Calculations on dissociative electron ionisation of an isolated SnO molecule into Sn⁺, neutral O and 2 outgoing electrons with CCSD(T)//ωB97X-D3(BJ) (remark: not checked against measurements) yield a thermochemical threshold energy at 0 K of 12.61 eV.
With CCSD(T)//ωB97X-D3(BJ), we obtain for the gas-phase dissociative ionization e⁻ + TiCpH2 → TiCpH⁺ + H + 2 e⁻ (remark: not checked against measurements) a thermochemical threshold energy at 0 K of 9.16 eV.
Calculations on the gas-phase dissociative electron attachment e⁻ + Si(SiH3)F → SiF + SiH3⁻ with ωB97M-V//ωB97X-D3(BJ) (remark: not checked against measurements) yield a thermochemical threshold energy at 0 K of 1.00 eV.
With CCSD(T)//ωB97X-D3(BJ), we obtain for the gas-phase dissociative ionization e⁻ + HSCH2CH2SH → HSCH2CH2S⁺ (rearranged) + H + 2 e⁻ (parent molecule: 1,2-ethanedithiol) (remark: not checked against measurements) a thermochemical threshold energy at 0 K of 10.41 eV.
With B2GP-PLYP-D3(BJ)//ωB97X-D3(BJ), we obtain for the reaction Rh(CO)(PH₃)(g) + e⁻ → Rh(PH₃)(g) + CO⁺(g) + 2e⁻ (remark: not checked against measurements) a thermochemical threshold energy at 0 K of 15.89 eV.
Calculations on the gas-phase electron-impact dissociative ionization ZrCl₂Br₂ + e⁻ → Br⁺ + ZrCl₂Br + 2e⁻ with B2GP-PLYP-D3(BJ)//ωB97X-D3(BJ) (remark: not checked against measurements) yield a thermochemical threshold energy at 0 K of 15.98 eV.
With ωB97M-V//ωB97X-D3(BJ), we obtain for the gas-phase dissociative ionization e⁻ + InClI → InI + Cl⁺ + 2 e⁻ (remark: not checked against measurements) a thermochemical threshold energy at 0 K of 15.03 eV.
With PBE0-D3(BJ)//ωB97X-D3(BJ), we obtain for the gas-phase dissociative electron attachment e⁻ + B(allyl)Me2 → B(allyl)Me + CH3⁻ (remark: not checked against measurements) a thermochemical threshold energy at 0 K of 3.48 eV.
Calculations on the gas-phase dissociative ionization e⁻ + AlH2(vinyl) → AlH2 + C2H3⁺ + 2 e⁻ with r²SCAN-D4//ωB97X-D3(BJ) (remark: not checked against measurements) yield a thermochemical threshold energy at 0 K of 12.34 eV.
With ωB97M-V//ωB97X-D3(BJ), we obtain for the gas-phase dissociative electron attachment e⁻ + MoOCl(OiPr) → MoCl(OiPr)⁻ + O (remark: not checked against measurements) a thermochemical threshold energy at 0 K of 5.21 eV.
With PBE0-D3(BJ)//ωB97X-D3(BJ), we obtain for O⁻ formation from gaseous MoOFCl by electron-induced ion-pair dissociation, leaving MoFCl⁺ (remark: not checked against measurements) a thermochemical threshold energy at 0 K of 13.89 eV.
With PBE0-D3(BJ)//ωB97X-D3(BJ), we obtain for the gas-phase dissociative electron attachment e⁻ + SeEtCl → SeCl⁻ + C2H5 (remark: not checked against measurements) a thermochemical threshold energy at 0 K of 0.20 eV.
Calculations on electron-impact ion-pair formation from gas-phase RuO₂(OH) yielding RuO₂⁺ and OH⁻ with r²SCAN-D4//ωB97X-D3(BJ) (remark: not checked against measurements) yield a thermochemical threshold energy at 0 K of 11.71 eV.
With PBE0-D3(BJ)//ωB97X-D3(BJ), we obtain for the gas-phase dissociative ionization e⁻ + InH2(hmds) → InH2⁺ + hmds + 2 e⁻ (hmds: bis(trimethylsilyl)amido) (remark: not checked against measurements) a thermochemical threshold energy at 0 K of 10.07 eV.
Calculations on the gas-phase dissociative ionization e⁻ + SiH2(OEt)2 → SiH2(OEt)⁺ + OEt + 2 e⁻ with CCSD(T)//ωB97X-D3(BJ) (remark: not checked against measurements; a structure keeps a stray imaginary mode) yield a thermochemical threshold energy at 0 K of 11.97 eV.
Calculations on the gas-phase dissociative electron attachment e⁻ + ZnEt(OEt) → Zn(OEt)⁻ + C2H5 with PBE0-D3(BJ)//ωB97X-D3(BJ) (remark: not checked against measurements) yield a thermochemical threshold energy at 0 K of 1.21 eV.
Calculations on the gas-phase electron-impact dissociative ionization LuOF + e⁻ → F⁺ + LuO + 2e⁻ with B2GP-PLYP-D3(BJ)//ωB97X-D3(BJ) (remark: not checked against measurements) yield a thermochemical threshold energy at 0 K of 23.00 eV.
With B2GP-PLYP-D3(BJ)//ωB97X-D3(BJ), we obtain for the gas-phase ion-pair formation e⁻ + SnMe3(SMe) → SnMe2(SMe)⁺ + CH3⁻ + e⁻ (remark: not checked against measurements) a thermochemical threshold energy at 0 K of 9.15 eV.
With PBE0-D3(BJ)//ωB97X-D3(BJ), we obtain for the gas-phase dissociative electron attachment e⁻ + GeMe3(O2CH) → GeMe2(O2CH) + CH3⁻ (remark: not checked against measurements) a thermochemical threshold energy at 0 K of 3.47 eV.
Calculations on the TeF₃⁻ + O dissociation channel of electron attachment to an isolated TeOF₃ molecule with ωB97M-V//ωB97X-D3(BJ) (remark: not checked against measurements) yield a thermochemical threshold energy at 0 K of -0.11 eV.
With r²SCAN-D4//ωB97X-D3(BJ), we obtain for the gas-phase electron-impact dissociative ionization CuI₂ + e⁻ → I⁺ + CuI + 2e⁻ (remark: not checked against measurements; the double hybrid and the other functionals disagree) a thermochemical threshold energy at 0 K of 12.74 eV.
With r²SCAN-D4//ωB97X-D3(BJ), we obtain for the gas-phase ion-pair formation e⁻ + Mo(MeCp)(CO)(NO) → Mo(MeCp)(NO)⁻ + CO⁺ + e⁻ (remark: not checked against measurements; the double hybrid and the other functionals disagree) a thermochemical threshold energy at 0 K of 14.91 eV.
With r²SCAN-D4//ωB97X-D3(BJ), we obtain for dissociative electron capture by gaseous AlH₃(NH₃) to form the AlH₃⁻ anion and neutral NH₃ (remark: not checked against measurements) a thermochemical threshold energy at 0 K of 0.62 eV.
Calculations on the gas-phase ion-pair formation e⁻ + Mg(NH2)(OiPr) → Mg(OiPr)⁺ (rearranged) + NH2⁻ + e⁻ with r²SCAN-D4//ωB97X-D3(BJ) (remark: not checked against measurements) yield a thermochemical threshold energy at 0 K of 9.89 eV.
With ωB97M-V//ωB97X-D3(BJ), we obtain for the gas-phase ion-pair formation e⁻ + InCl2(SMe) → InCl2⁻ + SMe⁺ + e⁻ (remark: not checked against measurements) a thermochemical threshold energy at 0 K of 8.69 eV.
Calculations on the gas-phase dissociative electron attachment e⁻ + AlMe2(OH2) → AlMe(OH2)⁻ (as loosely held pieces) + CH3 with r²SCAN-D4//ωB97X-D3(BJ) (remark: not checked against measurements) yield a thermochemical threshold energy at 0 K of 2.04 eV.
With PBE0-D3(BJ)//ωB97X-D3(BJ), we obtain for the gas-phase dissociative ionization e⁻ + NiH2 → NiH⁺ + H + 2 e⁻ (remark: not checked against measurements; a ground state's spin is unsure) a thermochemical threshold energy at 0 K of 10.45 eV.
Calculations on electron-impact ion-pair formation of Bi⁺ and S⁻ from gas-phase BiS with PBE0-D3(BJ)//ωB97X-D3(BJ) (remark: not checked against measurements; an atom's spin-orbit lowering may be too small) yield a thermochemical threshold energy at 0 K of 8.65 eV.
Calculations on the gas-phase electron-impact dissociative ionization YOBr + e⁻ → O⁺ + YBr + 2e⁻ with ωB97M-V//ωB97X-D3(BJ) (remark: not checked against measurements) yield a thermochemical threshold energy at 0 K of 20.38 eV.
With ωB97M-V//ωB97X-D3(BJ), we obtain for the gas-phase DI channel e⁻ + NHBr₂ → 2e⁻ + NHBr⁺ + Br (remark: not checked against measurements; a ground state's spin is unsure) a thermochemical threshold energy at 0 K of 11.74 eV.
With PBE0-D3(BJ)//ωB97X-D3(BJ), we obtain for the SiF₂I⁻ + Br dissociation channel of electron attachment to an isolated SiF₂BrI molecule (remark: not checked against measurements) a thermochemical threshold energy at 0 K of 1.17 eV.
With ωB97M-V//ωB97X-D3(BJ), we obtain for the gas-phase dissociative electron attachment e⁻ + LaCl2(OiPr) → LaCl2⁻ + OiPr (remark: not checked against measurements) a thermochemical threshold energy at 0 K of 3.83 eV.